N-vacancy defect near the interface between HfO2 and GaN(0001), 4.1 Å into the GaN from interface 1, the Ga face, (0001), of GaN against HfO2, at a site bonded to 4 Ga, Fermi level at the VBM of GaN, against N2 molecules by r²SCAN (remark: one site in one model; not checked against measurements) -> formation energy (charge +3) 1.77 eV, formation energy (charge +2) 1.84 eV, formation energy (charge +1) 1.82 eV, formation energy (charge 0) 4.18 eV, formation energy (charge -1) 6.62 eV